formula	symmetry	functional	remark	result
C12H8Br2CuN4Se2	P-1	r2SCAN+rVV10	-	mean atoms-in-molecules (AIM) basin volume for Cu 12.9 Å^3; mean atoms-in-molecules (AIM) basin volume for C 10.4 Å^3; mean atoms-in-molecules (AIM) basin volume for N 13.7 Å^3; mean atoms-in-molecules (AIM) basin volume for H 6.4 Å^3; mean atoms-in-molecules (AIM) basin volume for Se 22.7 Å^3; mean atoms-in-molecules (AIM) basin volume for Br 36.3 Å^3
La2PdAu3Ge4	P4mm	r2SCAN	-	La 5d projected DOS at the Fermi level (states/eV per La atom) 0.52; La 4f projected DOS at the Fermi level (states/eV per La atom) 0.11; Pd 4d projected DOS at the Fermi level (states/eV per Pd atom) 0.21; Au 5d projected DOS at the Fermi level (states/eV per Au atom) 0.12; Ge 4s projected DOS at the Fermi level (states/eV per Ge atom) 0.058; Ge 4p projected DOS at the Fermi level (states/eV per Ge atom) 0.37
orthorhombic ordered W0.5Mo0.5S2	Cmm2	r2SCAN+rVV10	-	band-gap shift per unit pressure -105 meV/GPa; calculated band gap volume deformation potential 3.86 eV; calculated derivative of the smallest direct gap with respect to ln V -0.13 eV; bulk modulus of elasticity 36.8 GPa
orthorhombic La4P3F	Cmmm	r2SCAN+rVV10	metallic, and in good metals electrons carry most of the heat	B/G ratio 1.75; vl 4.79 km s⁻¹; transverse sound velocity 2.73 km s⁻¹; mean sound velocity vm 3.03 km s⁻¹; Debye characteristic temperature 307 K; κL,min 0.66 W/(m K)
triclinic C22H28K2O14	P-1	r2SCAN+rVV10	-	principal component of the electric field gradient at the potassium site 2.45 ×10²¹ V/m²; K quadrupolar asymmetry parameter ηQ 0.19; abs(CQ) for K 3.58 MHz; highest zero-field quadrupole resonance frequency of the K nuclei 1.80 MHz
rhombohedral NpSc3Na4S8	R-3m	r2SCAN	-	distance between the nearest scandium and sulfur atoms 2.62 angstrom; distance between the nearest neptunium and sulfur atoms 2.75 angstrom; distance between the nearest sodium and sulfur atoms 2.80 angstrom
Ba3Co4Ga4	I-42m	r2SCAN	-	shortest Co–Co distance 2.36 angstrom; distance between the nearest cobalt and gallium atoms 2.54 angstrom; distance between the nearest barium and gallium atoms 3.22 angstrom
tetragonal AlMn2MgGe2	P4mm	r2SCAN	-	N(EF) 0.36 per eV per atom
tetragonal AgGdS2	P4_12_12	r2SCAN	-	principal component of the electric field gradient at the silver site -12.8 ×10²¹ V/m²; Ag quadrupolar asymmetry parameter ηQ 0.60; principal component of the electric field gradient at the gadolinium site -2.40 ×10²¹ V/m²; Gd quadrupolar asymmetry parameter ηQ 0.50; abs(CQ) for Gd 73.6 MHz; highest zero-field quadrupole resonance frequency of the Gd nuclei 38.3 MHz
orthorhombic Sr3Li2Si2	Pbcm	r2SCAN shifted to the HSE06 gap	-	calculated absorption onset energy minus bandgap 0.46 eV; lowest photon energy with direct absorption coefficient α_dir ≥ 10 μm⁻¹ 1.44 eV; absorption coefficient at 589 nm from direct transitions 66 per μm; maximum theoretical PV efficiency for a 0.5-micrometer-thick absorber (direct absorption only) 17.1 %
trigonal Be2PuNaH8	P-3	r2SCAN	-	Pu 6d projected DOS at the Fermi level (states/eV per Pu atom) 0.003; Pu 5f projected DOS at the Fermi level (states/eV per Pu atom) 0.32; H 1s projected DOS at the Fermi level (states/eV per H atom) 0.002
hexagonal InNb4GeC2	P-6m2	r2SCAN	-	Ge 4s PDOS per atom integrated over occupied states 1.3; centroid of the occupied Ge 4s PDOS (EF = 0) -9.06 eV; Ge 4p PDOS per atom integrated over occupied states 2.8; centroid of the occupied Ge 4p PDOS (EF = 0) -3.26 eV; C 2p PDOS per atom integrated over occupied states 3.1; centroid of the occupied C 2p PDOS (EF = 0) -4.71 eV
K2InPuBr6	P21/c	r2SCAN+U	-	abs(CQ) for In 26.2 MHz; highest zero-field quadrupole resonance frequency of the In nuclei 4.31 MHz
rhombohedral BaPdP2O8	R-3	r2SCAN shifted to the HSE06 gap	-	refractive index for 589 nm light polarised normal to the c axis 2.18; nc(589 nm) 2.21
La2FeIr4Ge3	P-4m2	r2SCAN	-	Fermi-level DOS including spin-orbit effects 0.57 per eV per atom
rhombohedral ReBr3 (rhenium(III) bromide)	R-3m	r2SCAN+rVV10	-	mean Bader effective charge QB of Re 1.06 e; mean Bader effective charge QB of Br -0.35 e
Na3V(BO3)(PO4)	P21/m	r2SCAN+U	-	net magnetization 0.15 μB per atom
tetragonal Ru2FeCr	P4/mmm	r2SCAN	-	energy width ΔE of the hyperbolic window 0.00 eV; ⟨ε2^inter⟩ (800–2500 nm) 56
triclinic C12H8O4	P-1	HSE06	-	calculated minimum direct band gap 3.23 eV; calculated band gap including spin-orbit coupling 2.90 eV
monoclinic Mn8Hf3Sc	Cm	r2SCAN	-	mean atoms-in-molecules (AIM) basin volume for Sc 11.3 Å^3; mean atoms-in-molecules (AIM) basin volume for Hf 16.4 Å^3; mean atoms-in-molecules (AIM) basin volume for Mn 16.5 Å^3
monoclinic TaTiF	Cm	r2SCAN+rVV10	-	mean atoms-in-molecules (AIM) basin volume for Ti 11.1 Å^3; mean atoms-in-molecules (AIM) basin volume for Ta 19.9 Å^3; mean atoms-in-molecules (AIM) basin volume for F 12.9 Å^3
monoclinic Y6AsP2Se3	C2/m	r2SCAN	-	lightness (L*) 47; CIELAB a* -10; CIELAB b* (+ yellow, − blue) -16; C*ab 19
triclinic C4H6O2S2	P-1	r2SCAN+rVV10	-	C 2p PDOS per atom integrated over occupied states 2.6; occupied C 2p band centre relative to the VBM -6.17 eV; H 1s PDOS per atom integrated over occupied states 0.6; occupied H 1s band centre relative to the VBM -6.44 eV; O 2p PDOS per atom integrated over occupied states 4.5; occupied O 2p band centre relative to the VBM -5.33 eV
monoclinic Al2Ga4Mg3	C2/m	r2SCAN	-	C_abs/V of a small sphere in water (400–700 nm) 7.0 μm²/μm³; C_abs/V of a small sphere in water (700–1350 nm) 4.0 μm²/μm³